| compound | space group | method | result | expt. |
|---|---|---|---|---|
| KSnBr2F | P21 | r2SCAN | density ρ 3.53 g cm⁻³; energy relative to competing phases 67 meV per atom; crystal binding energy relative to isolated atoms 3.26 eV per atom | - |
| RbSCN | Cm, no. 8 | r²SCAN+rVV10 | density ρ 2.59 g cm⁻³; crystal binding energy relative to isolated atoms 4.62 eV per atom | - |
| CsGaOCl$_{2}$ | Pbcm, no. 57 | r2SCAN | density ρ 3.61 g cm⁻³; energy relative to competing phases 54 meV per atom; crystal binding energy relative to isolated atoms 3.75 eV per atom | - |
| Li$_{2}$NiO$_{3}$ | C2/m, no. 12 | r²SCAN+U | density ρ 4.24 g cm⁻³; energy relative to competing phases -43 meV per atom | - |
| Bi$_{2}$BrF$_{5}$ | Pm, no. 6 | r²SCAN+rVV10 | density ρ 7.62 g cm⁻³; energy relative to competing phases 67 meV per atom; crystal binding energy relative to isolated atoms 3.67 eV per atom | - |
| Zn$_{2}$Si$_{2}$As$_{3}$P | Fmm2, no. 42 | r²SCAN+D4 | density ρ 4.48 g cm⁻³; energy relative to competing phases 49 meV per atom | - |
| BaHf$_{2}$Se$_{4}$ | C2/m, no. 12 | r²SCAN+rVV10 | density ρ 7.13 g cm⁻³; crystal binding energy relative to isolated atoms 5.45 eV per atom; DOS(E$_{F}$) 0.44 per eV per atom | - |
| Li$_{2}$MgPt$_{4}$Zn | P4/mmm, no. 123 | r2SCAN | density ρ 13.39 g cm⁻³; energy relative to competing phases 26 meV per atom; crystal binding energy relative to isolated atoms 4.32 eV per atom; DOS(E$_{F}$) 0.26 per eV per atom | - |
| BaPdPb3 | I4mm | r2SCAN | density ρ 9.57 g cm⁻³; energy relative to competing phases -40 meV per atom; crystal binding energy relative to isolated atoms 3.48 eV per atom; DOS(E$_{F}$) 0.36 per eV per atom | - |
| Bi2Al4O9 | Pbam | r2SCAN | density ρ 6.22 g cm⁻³; energy relative to competing phases -26 meV per atom; crystal binding energy relative to isolated atoms 5.62 eV per atom | density = 6220 kg/m³ |
| TiTeS | P-3m1 | vdW-DF3-opt2 | density ρ 5.20 g cm⁻³; energy relative to competing phases 80 meV per atom; DOS(E$_{F}$) 0.50 per eV per atom | - |
| ScBr2O4(ClO2) | C2 | r2SCAN | density ρ 3.10 g cm⁻³; crystal binding energy relative to isolated atoms 3.17 eV per atom | - |
| In$_{2}$PoSe$_{2}$ | R3m, no. 160 | r²SCAN+rVV10 | density ρ 6.60 g cm⁻³; energy relative to competing phases 85 meV per atom; crystal binding energy relative to isolated atoms 3.08 eV per atom; DOS(E$_{F}$) 0.09 per eV per atom | - |
| MgCuAs | Pnma, no. 62 | r2SCAN | density ρ 5.56 g cm⁻³; energy relative to competing phases 15 meV per atom; crystal binding energy relative to isolated atoms 3.26 eV per atom | - |
| Y3H2S2 | R-3m | r2SCAN | density ρ 4.62 g cm⁻³; energy relative to competing phases 15 meV per atom; crystal binding energy relative to isolated atoms 4.93 eV per atom; DOS(E$_{F}$) 0.31 per eV per atom | - |
| Sr(N$_{3}$)$_{2}$ | C2/m, no. 12 | r2SCAN | density ρ 2.78 g cm⁻³; crystal binding energy relative to isolated atoms 4.55 eV per atom | Sr(N3)2 (Fddd): density = 2.73 g/cm³ |